| formula | symmetry | method | remark | result |
|---|---|---|---|---|
| AlCr₅ | Cmmm, No. 65 | r²SCAN | may be wrong, to judge by measurements | Néel transition temperature 3260 K; TMF 4490 K; Weiss temperature θW -5080 K; magnon bandwidth 951 meV; maximum magnon velocity 190 km s⁻¹ |
| FeB₂O₄ | P1̄, No. 2 | r2SCAN+U | - | Néel transition temperature 34 K; TMF 92 K; Weiss temperature θW -65 K; magnon bandwidth 13 meV; maximum magnon velocity 3.5 km s⁻¹; smallest spin wave velocity 1.3 km s⁻¹ |